Simulation summary

Zr6AlGe(100) slab (space group Fm-3m)
functional: r2SCAN
specific surface energy: 1.68 J/m2

Na6(BO4)(BO3) (space group P-1), (010)-oriented surface
functional: r2SCAN
specific surface energy: 0.53 J/m2

Ni2RhGe3 (space group Cmmm)
functional: r2SCAN
D_calc: 8.24 g/cm³
energy relative to competing phases: 89 meV/atom
cohesion energy: 4.66 eV/atom
total density of states (TDOS) at EF: 0.46 per eV per atom

La2GaSe (space group Cmcm)
functional: r2SCAN
magnetic moment per atom: 0.00 μ_B/atom

BeZnSi2As4 (space group I-4)
functional: HSE06
calculated electronic band gap: 1.76 eV

Tb4Zr2N5(01-13) slab (space group P-3m1)
functional: r2SCAN
E_vac − EF: 2.63 eV

Zr2W3Re (space group P63/mmc), (10-11) surface
functional: r2SCAN
specific surface energy: 3.17 J/m2

BaCo10As6(100) slab (space group Pnma)
functional: RPBE
RPBE adsorption energy of H: -0.47 eV
RPBE adsorption energy of O: 0.24 eV
ΔE_H* − ΔE_O* (RPBE): -0.71 eV